First-principles data

Within r2SCAN molecular dynamics, the recoil ejection of O from the surface of initially bare Al(111), then modified (added O: 3.6 per nm²) (kick along the outward normal to the O atom, which has 3 O-Al bonds to the surface and is outermost, 0.83 nm² cell at 0 K, one trajectory after a recoil of 9.299 eV) is found to have a displacement of O along the outward surface normal after 68.94 fs of 3.52 Å.